First-principles data

Calculations on MgMnSi(100) (P4/nmm) (slab thickness = 7.6 Å) with HSE06 (remark: doubtful) yield an electron work function of 4.03 eV.